PET-OMat-S (machine-learned potential) predicts that CrFeB₈ in C2/m, monoclinic has a lowest zone-centre optic mode frequency (negative when imaginary) of 233.5 cm-1.
CHGNet 0.3.0 (machine-learned potential) predicts that InGaZnO₄ in R3m, rhombohedral (under uniaxial strain of +3% in the [0001] direction) has a mean atomic volume of 12.3 A^3/atom.
DFT-PBEsol gives LiAgSe in P4/nmm, tetragonal (-2% biaxial strain parallel to (001)) an energy relative to the unstrained structure of 4.756 meV atom⁻¹ and a mean in-plane stress σ_∥ (positive = tensile) of -2.244 GPa.
DFT-PBE predicts that HfWN2 in P-6 (+0.75% biaxial strain in the (0001) plane) has a N(E) within ~0.4 eV of E_F of 0.164 states/eV per atom, an energy relative to the unstrained structure of 2.372 meV atom⁻¹ and a mean in-plane stress σ_∥ (positive = tensile) of 4.504 GPa.
r2SCAN+rVV10 predicts that ScTaNi₂Ga₂ in Pmc2₁, orthorhombic (same cell size and shape as ScTaPt₂Ga₂) has a N(E) within ~0.4 eV of E_F of 0.733 states/eV per atom.
DFT-PBE gives CaMnTe₂ in C2/m, monoclinic (under uniaxial strain of -0.75% in the [010] direction) a maximum spin magnetic moment on a single atom of 4.255 Bohr magnetons, an energy relative to the unstrained structure of 0.316 meV atom⁻¹ and an applied uniaxial stress (σ > 0 for tension) of -0.447 GPa.
EAM (force field) gives hcp Ag (under biaxial strain of -3.6% in the (0001) plane, other dimensions fixed) (remark: without LO-TO splitting) a top zone-centre optical mode of 194 cm-1.
PET-OMat-S (machine-learned potential) predicts that ZrTi₂CoSi₄ in Pmm2, orthorhombic has a lowest zone-centre optic mode frequency (negative when imaginary) of 31.88 cm-1.